First-principles data

Task: estimate the GW (G₀W₀@r²SCAN) result for ordered Sn$_{0.5}$Si$_{2.5}$N$_4$ (Pm, no. 6) (+4.5% shear strain between [010] and [001]).
Answer: onset of strong absorption (10 per μm) 6.125 eV, reflectance at 589 nm 10.74 %, refractive index at 589 nm 1.975, extinction coefficient at 589 nm 0.000, refractive index at 193 nm 2.371 and extinction coefficient at 193 nm 0.208

Task: estimate the TASK result for In3Ga4AlAs8 (Pm).
Answer: onset of strong absorption (10 per μm) 2.650 eV, reflectance at 589 nm 29.20 %, refractive index at 589 nm 3.342, extinction coefficient at 589 nm 0.172, refractive index at 193 nm 1.961 and extinction coefficient at 193 nm 2.704